Calculated properties

monoclinic HfO2 (No. 14), nitrogen-tantalum pair (N_i–Ta_Hf), charge -3, spin 1/2, about C1 symmetry, nucleus: Hf with 7 O at 2.04 to 2.24 Å, 3.48 Å from the atom with the most spin / HSE06 hybrid DFT (remark: hardly checked against measurements for such a metal; the isotropic part lacks core polarization) / ¹⁷⁷Hf principal hyperfine coupling constant (smallest in magnitude): 9.46 MHz / ¹⁷⁷Hf HFC principal value Aii (second largest in magnitude): 10.3 MHz / principal component of A(¹⁷⁷Hf) with the largest absolute value: 10.3 MHz